First-principles data

rVV10 predicts that hexagonal Zn2SbI [P-6m2, No. 187] (P = 0.5 GPa) has a volume per atom of 26.4 A^3/atom.